LDA+U predicts that tetragonal Ba$_{2}$CuInO$_{3}$S in P4/nmm has a calculated smallest direct gap of 0.616 eV.
GGA-PBEsol predicts that tetragonal iron cobalt germanide (FeCo$_{2}$Ge) in P4/mmm (+1.6% (001) biaxial strain, out-of-plane dimension fixed) has a density of states within about 0.2 eV of the Fermi level of 0.745 states/eV per atom, a mean Fermi velocity of 2.668 10⁵ m/s, a spin polarisation near the Fermi level of -48.51 %, a largest spin moment on one atom of 2.759 μB, a magnetocrystalline anisotropy (positive for an easy axis) of -0.057 meV/atom and a magnetocrystalline anisotropy per volume (positive for an easy axis) of -0.788 MJ/m³.
HSE06+D3(BJ) gives tetragonal magnesium tin oxide (MgSn$_{3}$O$_{4}$) in I4mm (remark: doubtful: it includes the strain energy of another functional's geometry) an energy of formation of -1.5 eV/atom.
PBEsol+DMFT predicts that tetragonal Mn-Pt-Fe compound MnPt$_{4}$Fe$_{5}$ in P4/m has a largest lasting moment of a d shell in the paramagnet of 3.467 μB and a largest instantaneous moment of a d shell of 3.660 μB.
r2SCAN+rVV10 gives monoclinic C$_{10}$H$_{24}$N$_{2}$NiO$_{6}$ in C2 (at 1 GPa) (remark: without LO-TO splitting) a top optical phonon of 3485 cm-1.
DD-r2SCANH predicts that tetragonal GdAgOS in P4/nmm has a calculated band gap of 2.4 eV.
DFT-LDA gives orthorhombic Co-Pt-Fe compound Co$_{4}$PtFe in Pmm2 a volume of 11 Å³/atom.
SevenNet-l3i5 (machine-learned potential) gives Ca3SeO6 in R-3 an elastic constant C44 of 37.64 GPa, a Poisson's ratio (Hill average) of 0.302, a longitudinal speed of sound in a polycrystal of 6.659 km/s, a transverse speed of sound in a polycrystal of 3.544 km/s and an elastic Debye temperature of 504.6 K.
r²SCAN gives cubic manganese iron gallium oxide (Mn$_{6}$FeGaO$_{2}$) in Fm$\bar{3}$m (keeping the Mn$_{6}$FeGaN$_{2}$ lattice) a density of states within about 0.2 eV of the Fermi level of 0.411 states/eV per atom, a spin polarisation near the Fermi level of -16.49 % and a largest spin moment on one atom of 3.422 μB.
PET-OMat-S (machine-learned potential) gives Fe4CoPdMn2 in I4/mmm a shear modulus (Hill average) of 81.00 GPa, a Young's modulus (Hill average) of 193.0 GPa, an elastic constant C11 of 144.2 GPa, an elastic constant C12 of 62.26 GPa, an elastic constant C13 of 87.21 GPa and an elastic constant C33 of 201.2 GPa.
DFT-LDA predicts that tetragonal Sc-Co-Ag compound Sc$_{3}$CoAg$_{2}$ in P4/mmm ((001) plane strained biaxially by +2.25%) has a net moment of 0.0 μB/atom.
GGA-PBEsol predicts that orthorhombic Ce-Ga compound CeGa in Cmcm ((001) plane strained biaxially by -2%) has a longest distance from Ga to its first shell of neighbours of 2.573 Å and a strain normal to the (001) plane of 1.491 %.
r²SCAN predicts that hexagonal sodium scandium sulfide (NaScS$_{2}$) in P6$_{3}$/mmc has a volume of 20 Å³/atom.
MS-PBEl predicts that orthorhombic Nb-Co compound NbCo$_{5}$ in Cmmm (spin polarization neglected) (remark: doubtful: it includes the strain energy of another functional's geometry) has an energy relative to the ferromagnetic start of 122.4 meV per Co atom.
GGA-PBEsol predicts that AgRa2ReO6 in Fm-3m has a volume of 15 Å³/atom.
GGA-PBEsol gives Pb4S2SeTe in I-42m a volume of 38 Å³/atom.
GGA-PBEsol gives cubic gadolinium tin sulfide (Gd$_{3}$SnS) in Pm$\bar{3}$m a volume of 27 Å³/atom.
LAK predicts that RaCrF6 in R-3m has a density of states within about 0.2 eV of the Fermi level of 0.619 states/eV per atom, a spin polarisation near the Fermi level of 100 % and a largest spin moment on one atom of 2.065 μB.
HSE predicts that trirutile MgBi$_{2}$O$_{6}$ (uniaxial [110] strain of +3%) has a calculated smallest direct gap of 0.983 eV. When unstrained MgBi2O6 (trirutile, P42/mnm) is measured, the band gap is 1.61 eV.
DD-RSH-CAM gives AlPGeS in P3m1 (on the lattice of AlPSiS) a calculated smallest direct gap of 2.879 eV.
HSE gives C2Si3 in Imma a calculated band gap of 0.0 eV.
SevenNet-0 (machine-learned potential) predicts that CdCr2SnO6 in R3 has a shear modulus (Hill average) of 59.28 GPa, a Young's modulus (Hill average) of 157.7 GPa, an elastic constant C11 of 262.3 GPa, an elastic constant C12 of 144.5 GPa, an elastic constant C13 of 105.6 GPa and an elastic constant C33 of 190.1 GPa.
BEEF-vdW gives orthorhombic Li$_{2}$Ba$_{2}$AsBi in Ama2 (remark: doubtful: it includes the strain energy of another functional's geometry) an energy relative to the P-6m2 order of -2.085 meV/atom.
DFT-LDA gives tetragonal CuTe (copper monotelluride) in P4/nmm a density of states within about 0.2 eV of the Fermi level of 0.567 states/eV per atom and a mean Fermi velocity of 5.431 10⁵ m/s.